Computed values

LaCu2As2O4Te2 (C2/m) by DFT (r2SCAN) => calculated density 5.71 g/cm^3
La12Ga3N4 (Im-3m) by r2SCAN+rVV10 => calculated density 6.21 g/cm^3
V12NiGa3 (Pmmm) by DFT (r2SCAN) => calculated density 6.87 g/cm^3
AgNO2 (Imm2) by r2SCAN+rVV10 (remark: elastically unstable) => calculated density 4.99 g/cm^3 [experiment: density 4453 kg/m³ (298 K)]